Calculated properties

Crystal	System	Functional	Remark	Result
amorphous Si3N4 with 4.3 NH2 and 4.3 NH per nm²	reaction [C4H11N]* + MoCl5 → [C4H11N]·MoCl5 at a full inhibitor layer of butylamine (bound by BuNH2 → C4H11N*; 1.7 per nm²), 1.16 nm² cell	r²SCAN+rVV10	not checked against measurements; an unconfirmed saddle; its edge-sharing tetrahedra may be unusually reactive; one patch of a glass that a learned potential made; the slab has a lower form	transition-state energy (relative to the separated reactants) -0.97 eV; activation barrier (from the adsorbed state) 1.49 eV
bare (110) face of tungsten	reaction Mo(NtBu)2(NMe2)2 → Mo(NtBu)2(NMe2)* + NMe2* (Mo(NtBu)2(NMe2)2 = bis(tert-butylimido)bis(dimethylamido)molybdenum) at a full inhibitor layer of acetylacetone (enol) (bound by Hacac → C5H7O2* + ½ H2; 2.7 per nm²), less one molecule per cell,, 1.48 nm² cell	r²SCAN+rVV10	not checked against measurements; its electronic state is in doubt	transition-state energy (relative to the separated reactants) 0.12 eV; activation barrier (from the adsorbed state) 0.99 eV; shift of the transition-state energy by the inhibitor (inhibited less uninhibited surface, each at its best site) 5.56 eV
bare Ru(0001)	reaction Hf(NMe2)4 → Hf(NMe2)3* + NMe2* (Hf(NMe2)4 = tetrakis(dimethylamido)hafnium) at a full inhibitor layer of 1-hexyne (bound by BuCCH → C6H9* + ½ H2; 6.3 per nm²), 1.57 nm² cell	rev-vdW-DF2//r²SCAN+rVV10	not checked against measurements; a structure isn't fully relaxed; a surface atom is drawn up, over an unknown barrier; from a constrained structure, not a true saddle	transition-state energy (relative to the separated reactants) 8.18 eV; activation barrier (from the adsorbed state) 8.71 eV; shift of the transition-state energy by the inhibitor (inhibited less uninhibited surface, each at its best site) 10.73 eV
amorphous Al$_2$O$_3$ with 7.2 OH per 100 Å² of surface	reaction MoOF4 → MoOF3* + F* at a full inhibitor layer of bis(dimethylamino)dimethylsilane (bound by SiMe2(NMe2)2 + H* → SiC4H12N* + C2H7N; 1.8 per nm²), 1.11 nm² cell	r²SCAN+rVV10	not checked against measurements; one patch of a glass that a learned potential made; the slab has a lower form; the top may be a constrained point on the way into the layer	transition-state energy (relative to the separated reactants) -0.39 eV; shift of the transition-state energy by the inhibitor (inhibited less uninhibited surface, each at its best site) 0.30 eV
SiO$_2$ with an amorphous structure	reaction Si-O + HBr → Si-Br + H-O of one molecule with one Si-O bond, lowest found in a search over such bonds	r²SCAN on r²SCAN+rVV10 geometries	barely checked against measurements; a learned potential made the glass; probably about 0.2 eV too low, to judge by coupled cluster on molecules	transition-state energy (relative to the free gas and the empty glass) 0.88 eV
bare TiN(100) slab	reaction Mo(C6H6)2 → C12H11Mo* + H* (by C-H scission, on the surface's metal atoms), 1.16 nm² cell	optB88-vdW//r²SCAN+rVV10	r2SCAN+rVV10 missed its lab check on barriers; a structure isn't fully relaxed	transition-state energy (relative to the separated reactants) 0.31 eV
amorphous TiO$_2$ with 4.1 OH per 100 Å² of surface	reaction O-H* + MoO2Cl2 → O-MoO2Cl* + HCl at a full inhibitor layer of 3-hexyne (bound by hexyne + H* → C6H11*; 2.7 per nm²), less one molecule per cell,, 1.46 nm² cell	optB88-vdW//r²SCAN+rVV10	not checked against measurements; an unconfirmed saddle; one patch of a glass that a learned potential made	transition-state energy (relative to the separated reactants) -0.90 eV; activation barrier (from the adsorbed state) 0.09 eV; shift of the transition-state energy by the inhibitor (inhibited less uninhibited surface, each at its best site) -0.12 eV
bare C54 TiSi$_2$(001) surface	reaction HfCl4 → HfCl3* + Cl* at a full inhibitor layer of acetylacetone (enol) (bound by Hacac → C5H7O2* + H*; 2.6 per nm²), less one molecule per cell,, 1.57 nm² cell	r²SCAN+rVV10	not checked against measurements; from a constrained structure, not a true saddle; the slab has a lower form	transition-state energy (relative to the separated reactants) -2.66 eV; activation barrier (from the adsorbed state) 0.34 eV; shift of the transition-state energy by the inhibitor (inhibited less uninhibited surface, each at its best site) 0.74 eV
amorphous HfO$_2$ with 6.7 OH per 100 Å² of surface	reaction O-H* + HfI4 → O-HfI3* + HI at a full inhibitor layer of acetylacetone (enol) (bound by Hacac + OH* → C5H7O2* + H2O; 3.3 per nm²), 1.19 nm² cell	r²SCAN+rVV10	not checked against measurements; a surface atom is drawn up, over an unknown barrier; an unconfirmed saddle; one patch of a glass that a learned potential made	transition-state energy (relative to the separated reactants) 0.69 eV; activation barrier (from the adsorbed state) 1.26 eV; shift of the transition-state energy by the inhibitor (inhibited less uninhibited surface, each at its best site) 2.83 eV
hydroxylated m-ZrO$_2$($\bar{1}$11) with 4.5 × 10¹⁴ bridging OH/cm²	reaction O-H* + HfCl4 → O-HfCl3* + HCl at a full inhibitor layer of (dimethylamino)trimethylsilane (bound by SiMe3(NMe2) + H* → SiC3H9* + C2H7N; 3.0 per nm²), 1.33 nm² cell	rev-vdW-DF2//r²SCAN+rVV10	not checked against measurements; a higher saddle may lie on the way; from a constrained structure, not a true saddle; the true top may be higher	transition-state energy (relative to the separated reactants) 1.05 eV; activation barrier (from the adsorbed state) 1.35 eV; shift of the transition-state energy by the inhibitor (inhibited less uninhibited surface, each at its best site) 3.01 eV
bare Cu(111)	reaction [C6H6N]* + HfCpCl3 → Cl* + [C6H6N]Hf(C5H5)Cl2 (HfCpCl3 = trichloro(cyclopentadienyl)hafnium) at a full inhibitor layer of aniline (bound by aniline → C6H6N* + ½ H2; 5.4 per nm²), 1.48 nm² cell	rev-vdW-DF2//r²SCAN+rVV10	not checked against measurements; a surface atom is drawn up, over an unknown barrier; an inhibitor lifts off the surface, over an unknown barrier; from a constrained structure, not a true saddle; includes a rearrangement of the surface; the top may be a constrained point on the way into the layer; the true top may be higher	transition-state energy (relative to the separated reactants) 1.06 eV; activation barrier (from the adsorbed state) 1.48 eV
low-k organosilicate glass (SiCOH) with a 2:3 CH3:Si ratio (Si$_{27}$C$_{18}$O$_{45}$H$_{54}$ supercell)	reaction Si-CH3 + H2S → Si-SH + CH4 of one molecule with one Si-CH3 bond, at one 1.84 Å bond picked as typical, with the attacked Si bonded to 3 O and 1 C, and the leaving C to 3 H and 1 Si at angles of 111°, 111° and 111° to the bond	r²SCAN on r²SCAN+rVV10 geometries	barely checked against measurements; the glass is a bond-switching model; probably about 0.2 eV too low, to judge by coupled cluster on molecules	transition-state energy (relative to the free gas and the empty glass) 2.54 eV; activation barrier (from the molecule's lowest state beside the bond) 2.38 eV
Si$_2$N$_2$O with an amorphous structure	reaction Si-N + HBr → Si-Br + H-N of one molecule with one Si-N bond, at one 1.73 Å bond picked for a low transition state, with the attacked Si bonded to 1 O and 3 N, and the leaving N to 3 Si at angles of 93° and 156° to the bond	PBE0-D3(BJ) on r²SCAN+rVV10 geometries	barely checked against measurements; a learned potential made the glass; probably about 0.2 eV too low, to judge by coupled cluster on molecules; the highest of 2 saddles; the attacked bond doesn't fully break; a higher saddle may lie on the way	transition-state energy (relative to the free gas and the empty glass) 0.88 eV; activation barrier (from the molecule's lowest state beside the bond) 0.44 eV
bare (110) face of molybdenum	reaction [C2H5O]* + Mo(cht)(CO)3 → [C2H5O]Mo(cht)(CO)2* + CO (Mo(cht)(CO)3 = tricarbonyl(cycloheptatriene)molybdenum) at a full inhibitor layer of ethanol (bound by EtOH → C2H5O* + ½ H2; 5.9 per nm²), 1.54 nm² cell	r²SCAN+rVV10	not checked against measurements; from a constrained structure, not a true saddle; the constraint may raise the top	transition-state energy (relative to the separated reactants) 1.59 eV; activation barrier (from the adsorbed state) 2.16 eV